First-principles data

crystal, space group, system, functional, cleavage energy Ecl [J/m2]
Ti2Pt3Se10, C2/m, "sheet, 1 layer", r²SCAN+D3(BJ), 0.42
CdI6Pb2, P-31m, "2D slab, 2 layers", rev-vdW-DF2, 0.18
Mo4S8Se2Ti, Cm, "2D slab, 1 layer", r²SCAN+D3(BJ), 0.47
HfS4Ti, C2/m, "2D slab, 4 layers", PET-MAD-S 1.6+D3(BJ) (machine-learned potential), 0.43